Simulation summary

crystal; symmetry; system; method; remark; result; measured
Ga4Te2SeS; P3m1; -; HSE06@PBE; -; theoretical smallest direct gap 0.631 eV; -
MnNiP; P-62m, No. 189; +1.6% isotropic strain within the (11-20) plane; DFT (PBEsol); -; "a 5.831 angstrom; c-axis lattice parameter 3.458 angstrom; calculated density 7.183 g/cc; average nearest-neighbor distance ⟨d_NN⟩ 2.229 angstrom; shortest bond length from Mn to its first coordination sphere 2.287 angstrom; maximum first-shell bond length around manganese 2.679 angstrom"; -
AlGaN2; P3m1, No. 156; -; DFT (PBE); -; average volume per atom 11 Å³ per atom; -
cubic ZrO2; Fm-3m; at 1.5 GPa; DFT (PBE); -; minimum optical phonon frequency ω_min at the Γ point (imaginary modes negative) 227.0 cm-1; -
WMoS2Se2; Cm; -; GFN1-xTB (tight binding); doubtful: it relaxed to a cell whose proportions differ from the given one's by over 8%; hole conductivity effective mass (directional harmonic mean) 0.894 m0; -
NbMo; Pm-3m, No. 221; -; optB88-vdW; -; "density of states within about 0.2 eV of the Fermi energy 0.608 states/eV per atom; average Fermi velocity 8.379 10⁵ m/s"; -
Ba2TiVS6; P-3m1, No. 164; (0001) biaxial strain, ε_∥ = +2.25%, ε_⊥ = 0; DFT (PBEsol); -; average in-plane stress (tensile positive) 2.514 GPa; -
Li3Te4TaO12; P1; -; r2SCAN meta-GGA; doubtful: it includes the strain energy of another functional's geometry; E_f -1.7 eV/atom; -
VNCl; Cmmm; -; r2SCAN+D3(BJ)-ATM; -; magnetization M 0.2 μB per atom; -
ZrTiO4; I-4m2; -; DFT (PBEsol); -; "minimum optical phonon frequency ω_min at the Γ point (imaginary modes negative) -135.0 cm-1; ε_∞ (isotropic average) 5.604; long-wavelength refractive index n_∞ averaged over polarisation directions 2.367; birefringence Δn (n_e − n_o) -0.154"; ZrTiO4 (Pbcn): refractive index 2.2 (film, at 500 nm)
6R-calcium disilicide; -; -; DFT (PBEsol); -; "C33 91.49 GPa; C44 46.82 GPa; ν_VRH 0.249; longitudinal wave speed c_L in a polycrystal 6.886 km/s; transverse acoustic velocity v_T in polycrystalline form 3.978 km/s; Debye temperature from elastic wave velocities 474.1 K"; -
Sc4Co4Ge7; I4/mmm, No. 139; -; DFT (PBE); -; average volume per atom 15 Å³ per atom; -
Al2NP; P3m1, No. 156; -0.5% isotropic strain within the (0001) plane; DFT-LDA; without LO-TO splitting; maximum zone-center phonon frequency (no LO-TO splitting) 651 cm-1; -
tungsten triselenide (WSe3); Pbca, No. 61; -; HSE06@PBE; -; theoretical band-gap energy 0.8 eV; -
CsCl-type YIr; -; -; rVV10; doubtful: the k-mesh, or the interpolation on it, may be too coarse; "density of states within about 0.2 eV of the Fermi energy 0.268 states/eV per atom; average Fermi velocity 2.285 10⁵ m/s"; -
Lu3InGaN5; R3m, No. 160; -; SevenNet-l3i5 (machine-learned potential); without LO-TO splitting; maximum zone-center phonon frequency (no LO-TO splitting) 605 cm-1; -
TaNbN2; P3m1; -; vdW-DF-C09; -; E_f -1.2 eV/atom; -
TiWTaC3; P3m1; -; DFT (PBE); -; average volume per atom 11 Å³ per atom; -
MnBiSbTe4; -; two-dimensional (2D) nanosheet, biaxial strain ε_∥ = +3.6%; r2SCAN+rVV10; -; magnetization M 0.7 μB per atom; -
RhCuCd4; I422; -; DFT (PBEsol); doubtful: the k-mesh, or the interpolation on it, may be too coarse; density of states within about 0.2 eV of the Fermi energy 0.224 states/eV per atom; -
PtTa2S4Se2; -; two-dimensional (2D) nanosheet; DFT (PBEsol); -; density of states within about 0.2 eV of the Fermi energy 0.174 states/eV per atom; -
AlB2N2P; Amm2; -; r2SCAN+rVV10; -; "a 6.774 angstrom; unit cell dimension b 2.917 angstrom; c-axis lattice parameter 15.65 angstrom; calculated density 2.311 g/cc; average nearest-neighbor distance ⟨d_NN⟩ 1.572 angstrom"; -
BiRuO3; Pm-3m, No. 221; -; revPBE; -; magnetization M 0.2 μB per atom; -
W2S3Se; -; two-dimensional (2D) nanosheet, uniaxial strain ε_yy = +1%, y in-plane and ⊥ shortest lattice vector; DFT (PBEsol); -; in-plane lateral strain -0.189 %; -